triclinic CdCs₂GeO₃S (P1, No. 1) | rSCAN (remark: doubtful: it includes the strain energy of another functional's geometry) | energy relative to the composition-weighted average of Cs₂CdGeO₄ and Cs₂CdGeS₄ in their I-4 forms 6.951 meV/atom
triclinic CdCs₂GeOS₃ (P1, No. 1) | DFT-r2SCAN (remark: doubtful: the cell and its end members may not have kept one structure) | energy relative to the composition-weighted average of Cs₂CdGeO₄ and Cs₂CdGeS₄ in their I-4 forms 8.119 meV/atom
monoclinic CdCs₂GeO₂S₂ (C2, No. 5) | DFT-r2SCAN (remark: doubtful: the cell and its end members may not have kept one structure) | energy relative to the composition-weighted average of Cs₂CdGeO₄ and Cs₂CdGeS₄ in their I-4 forms 48.15 meV/atom